Simulation summary

iridium monosilicide (space group Pnma), interstitial Li diffusion, lattice parameters b < a < c
functional: r2SCAN
Bader charge on Li in the most stable configuration: 0.80 e
magnetic moment of Li in the lowest-energy state: 0 μB
defect-induced volume change upon relaxation, lowest-energy state: 7.2 Å^3
shortest Li-Si distance in the lowest-energy state: 2.18 Å
shortest Li-Ir distance in the lowest-energy state: 2.42 Å